Calculated properties

AlGaSe3 in R3c, rhombohedral, neutral Ga(Al), supercell size: 30 atoms
functional: HSE12s
calculated largest eigenvalue gap in the neighborhood of the Fermi level: 0.863 eV
calculated E_gap (HOMO-LUMO): 0.863 eV

Ga4GeSe2Si in I-4, tetragonal
functional: PBEsol
average volume per atom: 23.6 A^3/atom

BaNiO2 in Cmcm, orthorhombic, (100) slab, 5.6 Å thick film
functional: PBEsol
conduction band minimum below the vacuum level: 2.04 eV

InPt4Sc3 in R-3m, rhombohedral
functional: r²SCAN
density of electronic states g(E) within roughly 0.4 eV on either side of the Fermi level: 0.487 states/eV per atom

Co2Ga3V in P4/mmm, tetragonal, neutral vanadium-on-cobalt antisite, supercell size: 24 atoms
functional: PBEsol
density of electronic states g(E) within roughly 0.4 eV on either side of the Fermi level: 0.724 states/eV per atom
spin polarisation near the Fermi level: 3.03 %
total spin magnetic moment of the cell: 2.787 μB
maximum local spin moment: 1.444 μB

Mo3V4 in R-3m, rhombohedral, (0001) slab, 18.6 Å thick film
functional: PBEsol
work function φ: 3.90 eV

Co8V in I4/mmm, tetragonal
functional: r²SCAN
remark: doubtful
average volume per atom: 11.0 A^3/atom

Ag4HfMg5 in P4/mmm, tetragonal, (110) slab, 8.9 Å thick film
functional: PBEsol
work function φ: 3.94 eV

Bi2Ca3Sb in P-31m, trigonal, neutral Ca(Sb), 36-atom simulation cell, with respect to the elemental phases
functional: SOGGA
remark: doubtful: it includes the strain energy of another functional's geometry
defect formation energy: 0.70 eV

B3GaP4 in Amm2, orthorhombic
functional: r²SCAN
average volume per atom: 14.4 A^3/atom

Ni6Zn2N in Fm-3m, (111) surface, 8.3 Å film
functional: r²SCAN
work function φ: 5.37 eV

Ga3N2P in C2, (100) surface, 10.1 Å film
functional: PBEsol
valence band maximum below the vacuum level: 5.63 eV

Sc2SnN in R-3m, (11-20) surface, 9.8 Å film
functional: r²SCAN
work function φ: 3.05 eV

Cd6HgSe7 in R3m, rhombohedral, neutral Hg(Cd) (site 3 of 6), supercell size: 42 atoms
functional: PBEsol+D3(BJ)
calculated E_gap (HOMO-LUMO): 0.160 eV

Bi2GaIn8 in Immm, orthorhombic
functional: PET-OMAD-S (machine-learned potential)
lowest optical phonon frequency at Γ (imaginary shown as negative): 16.89 cm^-1

CaGa6Ni in P4/mmm, tetragonal, Al(Ga) (9-fold site), 1/24 substitution
functional: r²SCAN
density of electronic states g(E) within roughly 0.4 eV on either side of the Fermi level: 0.258 states/eV per atom